DFT results

BH2OC(CF3)(CHC(CF3)(O))* → hfac* + BH2* on Rh(100), hfac: hexafluoroacetylacetonate by optB88-vdW//rev-vdW-DF2 (remark: the same calculation in rev-vdW-DF2 missed its lab check) -> transition-state energy relative to the gas-phase reactant -1.87 eV
the reaction Ir(EtCp)(chd)* → Ir(cyclo[C(CHCH3)CHCHCHCH])(chd)* + H* on Ir(211) precovered with 7.7 CO per nm², 1.82 nm² cell, chd: 1,3-cyclohexadiene by RPBE//rev-vdW-DF2 (remark: the barrier may be far too high, as the path may not begin at the reactant's lowest pose) -> transition-state energy relative to the gas-phase reactant 4.98 eV